Q: What does r2SCAN on r2SCAN+rVV10 geometries give for one He atom in bond-switch-generated a-SiO2 of normal density (min.-energy site, 1 cell, d(center–nearest atom) = 3.1 Å in pristine glass, min. contact d(He···O) = 3.11 Å) (remark: not checked against measurements; the glass is a bond-switching model)?
A: The solution energy (from the free gas, negative if bound) is -0.01 eV.

Task: estimate the RPBE on r2SCAN geometries result for titanium at the tantalum position in tantalum silicide TaSi2 (P6_222, No. 180) (element-rich limits at μi = μi(pure element) or where a vacancy formation energy reaches zero, other compounds neglected) (remark: not checked against measurements).
Answer: solution energy (Ta-rich, Ti from bulk Ti) -0.37 eV and solution energy (Si-rich, Ti from bulk Ti) -1.70 eV

Q: What does PBEsol on rescaled r2SCAN geometries give for one Cl atom captured by the Sc monovacancy in Al3Sc intermetallic (Pm-3m, No. 221) (Cl coordinated by 12 Al, vacancy formation energy included, Cl from HCl releasing H2, removed Sc referenced to elemental Sc) (remark: not checked against measurements)?
A: The solution energy (without zero-point energy) is 3.65 eV and the solution energy (with zero-point energy from r2SCAN) is 3.63 eV.